DFT results

[HSE] AlSbO3 (Pcca): net magnetization = 0.00 Bohr magnetons per atom
[r²SCAN+rVV10] Bi3LaTe6 (P2_1/m): net magnetization = 0.00 Bohr magnetons per atom
[r²SCAN+rVV10] Y3Bi2Se (P-3m1): net magnetization = 0.00 Bohr magnetons per atom
[GGA-PBEsol] Ca7Sb3N2 (I4/mmm): net magnetization = 0.00 Bohr magnetons per atom